Simulation summary

Cd₃BeSe₄ (No. 215) | r²SCAN+SOC | equilibrium electron-hole pair density of the undoped crystal at 900 K 2.7e+15 per cm³
Ga2Se5 (I4/m) | r²SCAN+SOC | equilibrium electron-hole pair density of the undoped crystal at 900 K 3.3e+15 per cm³